Within r2SCAN+rVV10, the reaction I(g) → I(surface) on initially bare Ge(100), with buckled dimers (p(2×2)), after adsorbing 6.3 I per nm² (1.28 nm² cell) (remark: this method missed its lab check on metals) is found to have an average reaction energy from zero to this coverage of -2.65 eV.

Zn on S's site in free-standing monolayer 2H-WS2 was studied in HSE06 (remark: not checked against measurements), where its E_f(q=0) relative to hcp Zn and α-S equals 4.00 eV.

a short-circuited Ru(0001)/Hf₀.₅Zr₀.₅O₂(111)/Ru(0001) capacitor with a polar Pca2_1 film (6 cation planes thick, ordered alloy, hcp Ru strained to fit the film, abrupt single-domain model, polarization counted from cubic fluorite, with Ge in place of all the outermost cations at its top interface, polarized toward the top interface, at the interface that the polarization points toward) was studied in r2SCAN+rVV10 (remark: not checked against measurements; the film became distorted at an interface; the film reconstructed here), where its d_int (last cation plane of the film to first plane of the electrode) equals 2.51 Å, its intralayer buckling of the electrode's 1st layer equals 0.23 Å, its area-normalized Bader charge of the adjacent half-electrode equals 2.93 e/nm², its average atoms-in-molecules (AIM) charge q(O) of the film's outermost oxygen equals -1.15 e and its greatest out-of-plane protrusion of the film's O atoms past its interfacial cation layer equals 1.41 Å.

HI adsorbed on the mixed aluminum/nickel-terminated (110) face of NiAl already covered with 7.5 iodine atoms per square nanometer (0.94 nm² cell) was studied in rev-vdW-DF2, where its Bader charge on the adsorbate (net) equals -0.06 e, its work function change upon adsorption, ΔΦ equals 0.31 eV and its top harmonic vibrational frequency of the adsorbed species equals 1839 cm-1.

Within DD-PBE0 on HSE06 geometries, a Ca_Hf-W_Hf pair in baddeleyite-type HfO₂ (charge -2, spin 1, about C1 symmetry, nucleus: Hf with 7 O at 2.05 to 2.23 Å, 3.41 Å from the atom with the most spin) is found to have a Voronoi atomic spin population ρ of 0.003 electrons.

Within PBEsol on HSE06 geometries, a Tc_Ge center in tetragonal GeO₂ (charge -1, spin 1, about D2h symmetry, nucleus: Tc with 6 O at 2.00 to 2.01 Å, part of the defect and with the most spin) (remark: not checked against measurements) is found to have a CQ(⁹⁹Tc) of -43.5 MHz.

NH₂ on the clean SrO-terminated tetragonal SrTiO₃(001) surface (coverage 0.83 per nm², intact) was studied in r2SCAN+rVV10 (remark: the real surface's reconstruction is left out), where its minimum N-Sr distance between adsorbate N and surface Sr equals 2.61 Å and its largest Δr(N–H) upon adsorption equals -0.008 Å.

A C atom (bonded to 2 O and C) of intact adsorbed acetic acid on (0001) surface of AlN with three fluorine atoms for every four outermost aluminum atoms (coverage 1.00 per nm²) was studied in r2SCAN on r2SCAN+rVV10 geometries (remark: the slab has an unscreened polarization field; a bond of the surface opens), where its Bader effective charge of carbon in the ground state equals 1.52 e.

outward hopping of atomic Si at the Nb(110) facet (1.6 Si atoms/nm², from its most stable site 2.15 to 4.3 Å deep to that on the surface) was studied in rev-vdW-DF2 (remark: not checked against measurements; metastable, as a structure with a displaced host atom lies lower; a lower route may have been missed; the saddle leads to a state with a displaced host atom; not the effective barrier, as the route passes a lower minimum that would trap the atom), where its saddle-point energy relative to the initial site, ZPE not included equals 1.17 eV.

SiCl₄(ads) → SiCl₃(ads) + Cl(ads) on Si-terminated CoSi₂(111), CH₂CHCH₂-precovered at 6.3 nm⁻² (1.12 nm² cell) was studied in harmonic transition-state theory on optB88-vdW//rev-vdW-DF2 (remark: the same calculation in rev-vdW-DF2 missed its lab check on clean surfaces' barriers; the surface itself rearranges; the barrier may be too high, as the path starts above the reactants' lowest state; the layer rearranges into a higher form than its reference, and a lower one may exist; the search may have missed a lower arrangement of the layer; the barrier may be too low, as DFT didn't follow the whole path; may be too fast, as any rise to the separated fragments isn't counted), where its base-10 logarithm of the forward reaction rate constant in s⁻¹ at 200 °C equals -11.6, its base-10 logarithm of the forward reaction rate constant in s⁻¹ at 300 °C equals -7.3 and its base-10 logarithm of the forward reaction rate constant in s⁻¹ at 400 °C equals -4.3.

Within RPBE//r2SCAN+rVV10, the etch step (*O)3Si(OH) + HF(g) + HF(g) → (*O)3SiF + HF(g) + H2O(g) (HF replacing OH, with a second HF as the proton's relay) on α-quartz SiO2(10-10) with 7.6 vicinal silanols per nm² (1.31 nm² cell) (remark: r2SCAN+rVV10 missed its lab check on barriers) is found to have a barrier height relative to the separated reactants of 0.85 eV.

Within harmonic transition-state theory on RPBE//rev-vdW-DF2, HCOOH* → HCOO* + H* on Mo(110) precovered with 1.8 CH₂CHCHCH₂/nm² (1.12 nm² cell) (remark: the layer has a lower arrangement that the search missed) is found to have a base-10 logarithm of the forward reaction rate constant in s⁻¹ at 200 °C of 9.0, a base-10 logarithm of the forward reaction rate constant in s⁻¹ at 300 °C of 9.7, a base-10 logarithm of the forward reaction rate constant in s⁻¹ at 400 °C of 10.2 and a log10 of the reverse rate constant in s⁻¹ at 300 °C, per site at unit coverages of -2.3.

A P_Si-Ti_Si pair in 4H-SiC (4H polytype, charge 0, spin 1/2, on the quasi-cubic site of Si and the quasi-cubic site of Si, about C1 symmetry, nucleus: Si with 4 C at 1.84 to 1.91 Å, 3.02 Å from the atom with the most spin) was studied in HSE06 (remark: the isotropic part lacks core polarization), where its Fermi-contact hyperfine coupling a for silicon-29 equals -35.5 MHz and its ²⁹Si dipolar hyperfine coupling T (A∥ = a_iso + 2T) equals -0.94 MHz.

A Mg_Zr-Nb_Zr pair in monoclinic ZrO₂ (in its lowest form at each charge) was studied in DD-r2SCAN (remark: the pair may not be bound; the supercell may bias an open shell's anisotropy; not checked against measurements), where its lowest diagonal component of the elastic dipole tensor in its principal axes, for charge state -3 and a Fermi level at the valence band edge (positive if it swells the crystal) equals -1.7 eV, its middle of the three eigenvalues of the elastic dipole P, charge state q = -3, Fermi level pinned at the VBM, P > 0 for expansion equals 1.3 eV and its most positive principal value of the elastic dipole tensor for charge state -3, Fermi level pinned at the VBM (positive for an expansive defect) equals 13.3 eV.

Within ωB97X-D3(BJ), the gas-phase reaction of Ta((CH₃)₃CN)(N(CH₃)₂)3 with SiHCl₃ giving Ta((CH₃)₃CN)(N(CH₃)₂)2(SiCl₃) and HN(CH₃)₂ is found to have a 298 K reaction entropy at 1 bar of 21.4 J/(mol K) and a ZPE correction to ΔH_rxn of 7.7 kJ/mol.

The band of the B-H stretch of BH3 bonded to Si (the lower in wavenumber of 2 such; one mode per cell) at the reacting site after the step B2H6(g) → BH3* + BH3(g) (at two neighbouring top atoms (bare Si and bare Si)) on otherwise H-passivated (111) surface of Si (1.2 nm² cell) was studied in r2SCAN+rVV10 (remark: the product may have lower forms), where its mean internuclear distance r of the bonds taking part in the stretch equals 1.237 Å and its longitudinal Cartesian force constant between the bonded atoms equals 15.2 eV/Å².